First-principles data

* CH3CHC_ads on iridium (100): optB88-vdW//rev-vdW-DF2 (remark: the same calculation in rev-vdW-DF2 missed its lab check) formation energy relative to CH4(g) and H2(g) 1.83 eV